We ran r2SCAN meta-GGA on tetragonal CsLaGe2O6 [P4/mmm] and found that its formation energy is -2.18 eV/atom.

We ran PET-OMAD-S+D3(BJ) (machine-learned potential) on C12H16HgN2S8 [C2/m] (remark: without LO-TO splitting) and found that its highest zone-center phonon frequency is 3086 cm-1.

When rhombohedral In2Al3AsBi4 [R3m] is calculated with DFT (PBEsol), the bulk modulus is 43 GPa.

When cubic Li3SeH [Pm-3m] (+1% (111) biaxial strain) is calculated with DFT-LDA, the volume is 11.5 Å³/atom.